transition-state theory on ωB97M-V//r2SCAN+rVV10 predicts that the reaction O-H* + HfCp(OMe)3 → O-Hf(OMe)3* + CpH (HfCp(OMe)3 = (cyclopentadienyl)trimethoxohafnium) at a full inhibitor layer of (dimethylamino)trimethylsilane (bound by SiMe3(NMe2) + H* → SiC3H9* + C2H7N; 2.5 per nm²) on a-HfO2 (6.7 OH/nm²) (surface cell area 1.19 nm², p = 10 Pa) (remark: not checked against measurements; one patch of a glass that a learned potential made; with estimated vibrations) has a log10 k_fwd (k_fwd in s⁻¹, adsorbed reactant) at 250 °C of -11.8.
transition-state theory on rev-vdW-DF2//r2SCAN+rVV10 gives the reaction TiBr4 → TiBr3* + Br* at a full inhibitor layer of aniline (bound by aniline → C6H6N* + ½ H2; 1.9 per nm²), less one molecule per cell, on clean (0001) surface of ruthenium (surface cell area 1.57 nm², p = 10 Pa) (remark: not checked against measurements; from a constrained structure, not a true saddle; other bonds change too; with estimated vibrations) a log10(r_net / s⁻¹) per site at 250 °C, competing reactions neglected of 4.1, a log10(r_net / s⁻¹) per site at 400 °C, competing reactions neglected of 4.0 and a log10(r_net / s⁻¹) per site at 550 °C, competing reactions neglected of 4.0.
transition-state theory on rev-vdW-DF2//r2SCAN+rVV10 predicts that the reaction [C3H4F3S]* + MoCl5 → Cl* + [C3H4F3S]MoCl4 at a full inhibitor layer of CF3C2H4SH (bound by CF3C2H4SH → C3H4SF3* + ½ H2; 5.6 per nm²) on pristine TiN(100) (surface cell area 1.78 nm², p = 10 Pa) (remark: not checked against measurements; from a constrained structure, not a true saddle; the final products' energy is unknown; the top may be a constrained point on the way into the layer; with estimated vibrations) has a log10(r_net / s⁻¹) per site at 250 °C, competing reactions neglected of -40.7, a log10(r_net / s⁻¹) per site at 400 °C, competing reactions neglected of -32.2 and a log10(r_net / s⁻¹) per site at 550 °C, competing reactions neglected of -26.7.
transition-state theory on optB88-vdW//r2SCAN+rVV10 gives the reaction [C6H6N]* + NiCp2 → C5H5* + [C6H6N]Ni(C5H5) (NiCp2 = bis(cyclopentadienyl)nickel) at a full inhibitor layer of aniline (bound by aniline → C6H6N* + ½ H2; 5.4 per nm²) on clean (111) surface of copper (surface cell area 1.48 nm², p = 10 Pa) (remark: not checked against measurements; a surface atom is drawn up, over an unknown barrier; from a constrained structure, not a true saddle; with estimated vibrations) a log10 k_fwd (k_fwd in s⁻¹, adsorbed reactant) at 250 °C of -12.5.
transition-state theory on r2SCAN+rVV10 predicts that HfCl4 adsorbed on a full inhibitor layer of 1-octanethiol (bound by OctSH → C8H17S* + ½ H2; 6.1 per nm²), less one molecule per cell, on clean (110) surface of tungsten (surface cell area 1.48 nm², p = 10 Pa) (remark: not checked against measurements; with estimated vibrations) has a log10(θ) at adsorption-desorption equilibrium for the intact molecule, 250 °C, reactions ignored of -10.1.
transition-state theory on optB88-vdW//r2SCAN+rVV10 gives the reaction Ru(EtCp)* + H2 → RuH(EtCp)* + H* (with that H on an atom that held the fragment) on methylated amorphous SiO2 (a model of SiOCH), with 2.8 Si-CH3 and 1.4 OH per nm², carrying the product of O-H* + Ru(EtCp)(NC4H4) → O-Ru(EtCp)* + pyrrole (surface cell area 1.45 nm², p = 10 Pa) (remark: not checked against measurements; one patch of a glass that a learned potential made; the product can fall back, so it assumes a further step that takes 1 s; the reference surface relaxed to a lower form; the slab may have a lower form) a log10(r_net / s⁻¹) per site at 150 °C, competing reactions neglected of -18.4, a log10(r_net / s⁻¹) per site at 250 °C, competing reactions neglected of -16.8, a log10(r_net / s⁻¹) per site at 350 °C, competing reactions neglected of -15.8 and a log10(r_net / s⁻¹) per site at 450 °C, competing reactions neglected of -15.0.